First-principles data

Ir1 Mg1 Sb1 (#216) by r²SCAN, for the best-conducting or the mean polarisation -> ħω_p of the lowest plasmon (most conductive polarisation or polarisation average) 3.36 eV